A neutral vacancy on the aluminum sublattice (site 1 of 2) in NaLiAl2Se4 (C2221, No. 20) (32-atom cell, from the pure elements) was studied in WC (remark: doubtful: it includes the strain energy of another functional's geometry), where its ΔE_f equals 4.41 eV.

Within GGA-PBE, a neutral Se vacancy (site 2 of 3) in SnGe3SSe3 (R3m) (32-atom cell, from the pure elements) is found to have a ΔE_f of 2.17 eV.

Within PBE+D3(BJ), a neutral Se vacancy (site 3 of 4) in Hf3TiS4Se4 (P3m1) (48-atom cell, from the pure elements) (remark: doubtful) is found to have a ΔE_f of 2.24 eV.

A neutral vacancy on the platinum sublattice in PtNiAl3 (Cm, No. 8) (under -0.5% of biaxial strain in the (11-20) plane, 30-atom cell, from the pure elements) was studied in GGA-PBEsol, where its ΔE_f equals 3.11 eV.

A neutral iodine antisite on the mercury site in MgHgI4 (P21/m, No. 11) (24-atom cell, from the pure elements) was studied in PBE+D3(BJ), where its ΔE_f equals 1.31 eV.

Within PBE+D3(BJ), a neutral Se-on-S antisite (site 2 of 3) in Mo2S3Se (P-3m1) (36-atom cell, from the pure elements) is found to have a ΔE_f of 0.48 eV.

Within PBEsol+D3(BJ), the neutral oxygen interstitial in 2H-AlN (36-atom cell, Al-rich) (remark: doubtful: it includes the strain energy of another functional's geometry) is found to have a ΔE_f of 1.30 eV.

A neutral Ge-on-Si antisite in Ge3Si3N8 (R-3m) (28-atom cell, from the pure elements) was studied in r2SCAN+rVV10 (remark: doubtful: it includes the strain energy of another functional's geometry), where its ΔE_f equals 2.65 eV.

Within MACE-MPA-0 (machine-learned potential), a neutral vacancy on the calcium sublattice in collapsed tetragonal CaFe2As2 (25-atom cell, from the pure elements) is found to have a ΔE_f of 2.67 eV.

A neutral gallium antisite on the selenium site in 2H β-GaSe (32-atom cell, Se-rich) was studied in PBE+D3(BJ), where its ΔE_f equals 4.00 eV.

A neutral vacancy on the titanium sublattice in TiMoS3Se (P3m1, No. 156) (24-atom cell, from the pure elements) was studied in r2SCAN+D3(BJ), where its ΔE_f equals 5.68 eV.

Within r²SCAN, a neutral Mg vacancy in Mg2Si (Fm-3m) (24-atom cell, Si-rich) (remark: doubtful) is found to have a ΔE_f of 1.80 eV.

Within GGA-PBE, a neutral vacancy on the titanium sublattice (site 2 of 2) in TiSiO4 (P2, No. 3) (36-atom cell, from the pure elements) is found to have a ΔE_f of 16.66 eV.

A neutral vacancy on the zinc sublattice (next to 3 S and 1 Se) in Zn3SSeTe (P3m1, No. 156) (36-atom cell, from the pure elements) was studied in PET-OMat-S (machine-learned potential), where its ΔE_f equals 2.89 eV.

A neutral vacancy on the tin sublattice in SnSi3 (P-6m2, No. 187) (32-atom cell, Si-rich) was studied in r²SCAN, where its ΔE_f equals 2.28 eV.

A neutral vacancy on the zinc sublattice (next to 3 Se and 1 Te) in Zn2SeTe (R3m, No. 160) (28-atom cell, from the pure elements) was studied in GGA-PBEsol, where its ΔE_f equals 2.36 eV.